Simulation summary

At the linear response in PBEsol level, As₂NbS₂ (R3m, No. 160) shows a λe-ph of 0.72.
According to linear response in PBEsol, MgSr₂ (I4/mmm, No. 139) has a λe-ph of 0.20.
At the linear response in PBEsol level, B₂GeNb₂ (P6̄m2, No. 187) shows a λe-ph of 0.37.
According to linear response in PBEsol, AlTc₃ (P6₃/mmc, No. 194) has a λe-ph of 1.20.
At the linear response in PBEsol level, CoIn₅La (P4/mmm, No. 123) shows a λe-ph of 0.21.
According to linear response in PBEsol, In₃Rh₂Ti₃ (P6̄2m, No. 189) has a λe-ph of 0.31.
According to linear response in PBEsol, Sn₄P₃ (tetratin triphosphide) (R3̄m, No. 166) has a λe-ph of 0.39.
At the linear response in PBEsol level, AuLi₂Sn (F4̄3m, No. 216) shows a λe-ph of 0.40.